Simulation summary

In5AlN4Sb2 (space group P3m1); GGA-PBEsol; formation energy -0.10 eV/atom
Sr₂La₂CuW₂O₁₂ (space group R3̄m); r2SCAN meta-GGA; formation energy -2.85 eV/atom
PbTa2O6 (space group P-31m); rSCAN (remark: doubtful: it includes the strain energy of another functional's geometry); formation energy -2.78 eV/atom
BaRu₃Ni₂ (space group P6/mmm); HSE06 hybrid DFT; formation energy 0.48 eV/atom
Ce2GaAl4Si (space group Amm2); LAK (remark: doubtful: it includes the strain energy of another functional's geometry); formation energy -0.48 eV/atom
Ag₇Tl (space group Fm3̄m); GGA-PBEsol; formation energy 0.04 eV/atom
C₈H₆N₂O₂Se₄ (space group P1̄); rVV10; formation energy -0.10 eV/atom
OsPt4Ni3 (space group I4/mmm); r2SCAN meta-GGA; formation energy 0.01 eV/atom
CaAl₂SnO₆ (space group P3̄m1); DFT-LDA (remark: doubtful: it includes the strain energy of another functional's geometry); formation energy -2.79 eV/atom
Ta₁₆AgAu (space group C2/m); HSE06 hybrid DFT (remark: doubtful: it includes the strain energy of another functional's geometry); formation energy -0.01 eV/atom
HfZrIrCo (space group F-43m); r2SCAN meta-GGA (remark: not the ground state); formation energy -0.70 eV/atom
Ga3Al3As2Sb4 (space group P3m1); SG4; formation energy -0.08 eV/atom
Pt5Al (space group Cmmm); RPA@r2SCAN; formation energy -0.48 eV/atom
Ba₂Ni₃P₃ (space group Immm); GGA-PBEsol; formation energy -0.73 eV/atom
NbMoSi₂C₄ (space group P3m1); MS-PBEl (remark: doubtful: it includes the strain energy of another functional's geometry); formation energy 0.17 eV/atom
Y2Pb (space group P4/nmm); HSE06 hybrid DFT; formation energy -0.64 eV/atom